Calculated properties

[r²SCAN+U] CrGaF₅ [C2/c]: average on-site plus induced spin moment μ_s per Cr = 4 Bohr magnetons
[r2SCAN] EuHfAs2 [R-3m]: total DOS at the Fermi energy calculated with SOC = 0.68 per eV per atom
[r2SCAN] SnPt₇Ge₂ [I4/mmm]: L* value = 81, CIE a* = 0.00, colour coordinate b* = 2, CIELAB chroma C* = 2
[r2SCAN] Ag₅Se₂F [Cm]: plasma frequency = 1.30 eV, root-mean-square Fermi velocity = 2.60 ×10⁵ m/s, resistivity–mean free path product (ρλ) = 86.0 ×10⁻¹⁶ Ω m², minimum unscreened plasma frequency = 0.95 eV, Drude plasma energy (maximum over directions) = 1.62 eV, resistivity–mean free path product along the best axis = 50.0 ×10⁻¹⁶ Ω m²
[r²SCAN shifted to the HSE06 gap] W₂UAg₂O₁₀ [Pnma]: refractive index along the a axis at 589 nm = 2.37, real part of the refractive index for E ∥ b at 589 nm = 2.35, index of refraction for c-polarized light (589 nm) = 2.34
[r²SCAN+rVV10] Ce₂CsS₆ [Amm2]: density of states at the Fermi level = 0.53 per eV per atom
[r2SCAN] Bi₂ClF₅ [Immm]: mean atoms-in-molecules (AIM) charge on Bi = 2.25 e, mean atoms-in-molecules (AIM) charge on Cl = -0.70 e, mean atoms-in-molecules (AIM) charge on F = -0.76 e
[r2SCAN] ZnAu₄Sc₂Y [R3̄m]: L* value = 80, CIE a* = 4, colour coordinate b* = 15, CIELAB chroma C* = 15
[r2SCAN] Au₂ScCa₂ [P4/mbm]: density of states at the Fermi level = 0.69 per eV per atom
[r2SCAN] MnPuO4(OH)2 [Cm]: effective electron mass at 5° to the a* axis = 0.56 m_0, electron m* (∥ b) = 5.0 m_0, effective mass m_n* for electrons 5° away from the c axis = 9.2 m_0
[r²SCAN+rVV10] RbKZn2As2 [P-3m1]: m_n* parallel to the (001) plane = 0.074 m_0, electron effective mass m_e* along the c direction = 0.32 m_0
[r2SCAN] SnGa₃ [Fm3̄m]: reflectivity (450 nm) = 93 %, reflectivity (550 nm) = 92 %, reflectivity (633 nm) = 92 %, reflectivity (650 nm) = 91 %